Computed values

| Formula | Symmetry | Functional | Result |
|---|---|---|---|
| scandium manganese selenide ScMnSe$_3$ | C2/m, #12 | rev-vdW-DF2 | D$_{calc}$ 4.815 g/cm^3; average nearest-neighbour interatomic distance 2.497 Å; cell length a 6.455 Å; b lattice parameter 12.10 Å; c lattice constant 6.280 Å; angle β between the conventional lattice vectors a and c 108.7 ° |
| Ag$_3$PTe$_4$ | I$\bar{4}$2m, #121 | r²SCAN | D$_{calc}$ 5.878 g/cm^3; average nearest-neighbour interatomic distance 2.612 Å; cell length a 6.354 Å; c lattice constant 12.11 Å; average distance from the Ag site to its 4 nearest neighbors 2.781 Å |